DFT results

When TiP<sub>2</sub>Se<sub>6</sub> (No. 146) is calculated with r2SCAN+rVV10, the ab-plane effective electron mass is 2.6 m_0 and the m<sub>e</sub>*[001] is 3.8 m_0.